- gas-phase dissociative electron attachment e⁻ + MoCl3(NEtMe) → MoCl2(NEtMe)⁻ + Cl: PBE0-D3(BJ)//ωB97X-D3(BJ) (remark: not checked against measurements) thermochemical onset at 0 K 2.22 eV
- the gas-phase dissociative ionization e⁻ + GaCl2(dmae) → GaCl2⁺ + dmae + 2 e⁻, dmae: 2-dimethylaminoethoxo: ωB97M-V//ωB97X-D3(BJ) (remark: not checked against measurements) thermochemical onset at 0 K 12.89 eV
- gas-phase dissociative ionization e⁻ + AlMe2(iBu) → AlMe2 + iBu⁺ (rearranged) + 2 e⁻: CCSD(T)//ωB97X-D3(BJ) (remark: not checked against measurements) thermochemical onset at 0 K 9.98 eV
- gas-phase dissociative ionization e⁻ + Si(nPr)(OMe) → Si(nPr)⁺ + OCH3 + 2 e⁻: CCSD(T)//ωB97X-D3(BJ) (remark: not checked against measurements) thermochemical onset at 0 K 11.44 eV
- the gas-phase dissociative electron attachment e⁻ + SiH2(OH)2 → SiH2(OH) + OH⁻: r²SCAN-D4//ωB97X-D3(BJ) (remark: not checked against measurements) thermochemical onset at 0 K 3.74 eV
- dissociative ionization of gas-phase Ti(O)H by electron impact to give TiH⁺ + O + 2e⁻: ωB97M-V//ωB97X-D3(BJ) (remark: not checked against measurements; unsure, as CCSD(T) disagrees) thermochemical onset at 0 K 13.40 eV
- dissociative electron attachment to gas-phase TaCl3(OH) forming OH⁻ and TaCl3: ωB97M-V//ωB97X-D3(BJ) (remark: not checked against measurements; a ground state's spin is unsure; spin-contaminated) thermochemical onset at 0 K 3.10 eV
- dissociative ionization of gas-phase SiHF3 by electron impact to give SiHF2⁺ + F + 2e⁻: r²SCAN-D4//ωB97X-D3(BJ) (remark: not checked against measurements) thermochemical onset at 0 K 15.37 eV
- gas-phase dissociative electron attachment e⁻ + GeMe3Et → GeMe2Et⁻ + CH3: r²SCAN-D4//ωB97X-D3(BJ) (remark: not checked against measurements) thermochemical onset at 0 K 1.99 eV
- the gas-phase dissociative electron attachment e⁻ + WS3 → WS2⁻ + S: CCSD(T)//ωB97X-D3(BJ) (remark: not checked against measurements; a large triples correction) thermochemical onset at 0 K 2.32 eV
- electron-impact fragmentation of IrOI2 gas into the cation IrI2⁺ and the atomic anion O⁻: ωB97M-V//ωB97X-D3(BJ) (remark: not checked against measurements; a ground state's spin is unsure) thermochemical onset at 0 K 11.80 eV
- gas-phase ion-pair formation e⁻ + GeCl2(OiPr) → GeCl(OiPr)⁺ + Cl⁻ + e⁻: B2GP-PLYP-D3(BJ)//ωB97X-D3(BJ) (remark: not checked against measurements) thermochemical onset at 0 K 7.66 eV
- the gas-phase ion-pair formation e⁻ + SiF3(NHtBu) → SiF2(NHtBu)⁺ + F⁻ + e⁻: PBE0-D3(BJ)//ωB97X-D3(BJ) (remark: not checked against measurements) thermochemical onset at 0 K 10.63 eV
- the gas-phase dissociative electron attachment e⁻ + PhSH → Ph + SH⁻, parent molecule: benzenethiol: r²SCAN-D4//ωB97X-D3(BJ) (remark: not checked against measurements) thermochemical onset at 0 K 1.32 eV
- gas-phase dissociative electron attachment e⁻ + SiPh(OMe) → Si(OMe) + Ph⁻: CCSD(T)//ωB97X-D3(BJ) (remark: not checked against measurements) thermochemical onset at 0 K 2.61 eV
- gas-phase dissociative ionization e⁻ + HfCl4(PMe3) → HfCl3(PMe3) + Cl⁺ + 2 e⁻: B2GP-PLYP-D3(BJ)//ωB97X-D3(BJ) (remark: not checked against measurements) thermochemical onset at 0 K 18.04 eV
- the gas-phase dissociative ionization e⁻ + SiCl2(NH3) → SiCl2 + NH3⁺ + 2 e⁻: PBE0-D3(BJ)//ωB97X-D3(BJ) (remark: not checked against measurements) thermochemical onset at 0 K 10.95 eV
- dissociative (e,2e) reaction of gas-phase TiHCl2 leading to neutral TiCl2 and the H⁺ ion: ωB97M-V//ωB97X-D3(BJ) (remark: not checked against measurements) thermochemical onset at 0 K 15.87 eV
- the gas-phase ion-pair formation e⁻ + BuPO3H2 → CH3CHCH2CH2P(O)(OH)2⁺ (rearranged) + H⁻ + e⁻, parent molecule: butylphosphonic acid: ωB97M-V//ωB97X-D3(BJ) (remark: not checked against measurements) thermochemical onset at 0 K 8.93 eV
- gas-phase dissociative electron attachment e⁻ + AlH2(SMe) → AlH(SMe) + H⁻: PBE0-D3(BJ)//ωB97X-D3(BJ) (remark: not checked against measurements) thermochemical onset at 0 K 2.77 eV
- the gas-phase dissociative ionization e⁻ + InMe(nPr) → In(nPr) + CH3⁺ + 2 e⁻: PBE0-D3(BJ)//ωB97X-D3(BJ) (remark: not checked against measurements) thermochemical onset at 0 K 11.17 eV
- gas-phase dissociative ionization e⁻ + acnac → CH3NCCHC(O)CH3 + CH3⁺ + 2 e⁻, parent molecule: the neutral radical of the 4-methylamino-3-penten-2-onato ligand: B2GP-PLYP-D3(BJ)//ωB97X-D3(BJ) (remark: not checked against measurements) thermochemical onset at 0 K 11.16 eV
- the gas-phase dissociative ionization e⁻ + AlMe3(NH3) → AlMe2(NH3)⁺ + CH3 + 2 e⁻: B2GP-PLYP-D3(BJ)//ωB97X-D3(BJ) (remark: not checked against measurements) thermochemical onset at 0 K 8.45 eV
- the gas-phase dissociative ionization e⁻ + OsO4 → OsO3⁺ + O + 2 e⁻: B2GP-PLYP-D3(BJ)//ωB97X-D3(BJ) (remark: not checked against measurements; spin-contaminated) thermochemical onset at 0 K 16.19 eV